crystal & system & theory & remark & result \\
\hline
a-SiO$_{2}$ (4.1 OH/nm²) & (diethylamino)trimethylsilane adsorbed, 1.45 nm² cell & transition-state theory on ωB97M-V//r²SCAN+rVV10 & not checked against measurements; one patch of a glass that a learned potential made; the slab has a lower form & Arrhenius activation energy of molecular desorption at 250 °C 0.93 eV; log10 k$_{des}$ (k$_{des}$ in s⁻¹) for desorption of the intact molecule at 150 °C 7.7; log10 k$_{des}$ (k$_{des}$ in s⁻¹) for desorption of the intact molecule at 250 °C 9.9; log10 k$_{des}$ (k$_{des}$ in s⁻¹) for desorption of the intact molecule at 350 °C 11.3; log10 k$_{des}$ (k$_{des}$ in s⁻¹) for desorption of the intact molecule at 450 °C 12.3 \\
bare Ru(0001) & MoOF4 adsorbed, 1.01 nm² cell & transition-state theory on rev-vdW-DF2//r²SCAN+rVV10 & this method missed its lab check on desorption; the adsorbed molecule has a nearly broken bond & Arrhenius activation energy of molecular desorption at 250 °C 1.74 eV; log10 k$_{des}$ (k$_{des}$ in s⁻¹) for desorption of the intact molecule at 150 °C -3.2; log10 k$_{des}$ (k$_{des}$ in s⁻¹) for desorption of the intact molecule at 250 °C 0.8; log10 k$_{des}$ (k$_{des}$ in s⁻¹) for desorption of the intact molecule at 350 °C 3.5; log10 k$_{des}$ (k$_{des}$ in s⁻¹) for desorption of the intact molecule at 450 °C 5.4 \\
amorphous Si$_{3}$N$_{4}$ film surface with NH$_{2}$ and NH site densities of 4.3 and 4.3 nm⁻², respectively & B2H6 adsorbed, 1.16 nm² cell & transition-state theory on ωB97M-V//r²SCAN+rVV10 & not checked against measurements; one patch of a glass that a learned potential made; the slab has a lower form & Arrhenius activation energy of molecular desorption at 250 °C 0.32 eV; log10 k$_{des}$ (k$_{des}$ in s⁻¹) for desorption of the intact molecule at 150 °C 10.9; log10 k$_{des}$ (k$_{des}$ in s⁻¹) for desorption of the intact molecule at 250 °C 11.7; log10 k$_{des}$ (k$_{des}$ in s⁻¹) for desorption of the intact molecule at 350 °C 12.1; log10 k$_{des}$ (k$_{des}$ in s⁻¹) for desorption of the intact molecule at 450 °C 12.5 \\
clean (110) surface of tungsten & bis(ethylbenzene)molybdenum adsorbed on a full inhibitor layer of trimethoxy(propyl)silane (bound by Si(nPr)(OMe)3 → SiC5H13O2* + CH2O* + ½ H2; 2.0 per nm²), less one molecule per cell,, 1.48 nm² cell & transition-state theory on rev-vdW-DF2//r²SCAN+rVV10 & not checked against measurements; the reference layer relaxed to a lower form; with estimated vibrations & Arrhenius activation energy of molecular desorption at 250 °C 1.45 eV; log10 k$_{des}$ (k$_{des}$ in s⁻¹) for desorption of the intact molecule at 150 °C 2.6; log10 k$_{des}$ (k$_{des}$ in s⁻¹) for desorption of the intact molecule at 250 °C 5.9; log10 k$_{des}$ (k$_{des}$ in s⁻¹) for desorption of the intact molecule at 350 °C 8.1 \\